{"formula": "triclinic C10H10Cl2ZnN6O2", "sg": "P-1", "case": "on the lattice of C10H10Cl2HgN6O2", "xc": "r2SCAN+D3(BJ)", "remark": "doubtful", "m_e* [m0]": 5.69}
{"formula": "monoclinic XeC2O4F2", "sg": "C2/m", "case": "-3% biaxial strain in the (100) plane", "xc": "HSE12", "m_e* [m0]": 2.33}